{"formula": "undercoordinated C atom with three Si neighbours near the interface of 4H-SiC/SiO₂ on the polar faces of the 4H-SiC", "case": "0.8 Å into the 4H-SiC from interface 2, the C face, (000-1), of 4H-SiC against SiO2, total charge 0, reaction: C• + HF → C-F + H", "xc": "LC-ωPBE + transition-state theory with a kT/h prefactor", "remark": "one path at one site in one model; not checked against measurements", "log₁₀ of the forward reaction rate (s⁻¹) including zero-point energy at 125 °C": -23.0, "log₁₀ of the forward reaction rate (s⁻¹) including zero-point energy at 400 °C": -8.1, "zero-point-corrected log10 of the reverse reaction rate in s⁻¹ at 125 °C": -2.4, "zero-point-corrected log10 of the reverse reaction rate in s⁻¹ at 400 °C": 4.1}
{"formula": "regular Si–Si bond near the Si(001)/SiO₂ interface", "case": "0.2 Å into the amorphous SiO2 from interface 2, total charge 0, reaction: Si-Si + HCl → Si-Cl + H-Si", "xc": "r2SCAN + transition-state theory with a kT/h prefactor", "remark": "one path at one site in one model; an end point may not be fully relaxed; more than one step, with one saddle converged; not checked against measurements", "log₁₀ of the forward reaction rate (s⁻¹) including zero-point energy at 125 °C": -19.3, "log₁₀ of the forward reaction rate (s⁻¹) including zero-point energy at 400 °C": -5.9}
{"formula": "trivalent silicon center bonded to one Si and two O atoms near the interface in SiO₂-covered Si₀.₇₅Ge₀.₂₅(110) strained to match Si", "case": "1.4 Å into the amorphous SiO2 from interface 1, total charge +1, reaction: Si-H + H in a bond of the channel → bare Si + H2", "xc": "HSE06 + transition-state theory with a kT/h prefactor", "remark": "one path at one site in one model; this method missed its lab check", "log₁₀ of the forward reaction rate (s⁻¹) including zero-point energy at 125 °C": -3.5, "log₁₀ of the forward reaction rate (s⁻¹) including zero-point energy at 400 °C": 3.5, "zero-point-corrected log10 of the reverse reaction rate in s⁻¹ at 125 °C": -1.2, "zero-point-corrected log10 of the reverse reaction rate in s⁻¹ at 400 °C": 4.8}
{"formula": "O vacancy near the amorphous SiO₂/amorphous InGaZnO₄ interface (model 2)", "case": "2.3 Å into the amorphous InGaZnO4 from interface 1, total charge 0, reaction: the O vacancy + H2 → 2 H on its cations", "xc": "RPBE + transition-state theory with a kT/h prefactor", "remark": "one path at one site in one model; not checked against measurements", "log₁₀ of the forward reaction rate (s⁻¹) including zero-point energy at 125 °C": 2.1, "log₁₀ of the forward reaction rate (s⁻¹) including zero-point energy at 400 °C": 6.8, "zero-point-corrected log10 of the reverse reaction rate in s⁻¹ at 125 °C": -4.9, "zero-point-corrected log10 of the reverse reaction rate in s⁻¹ at 400 °C": 2.6}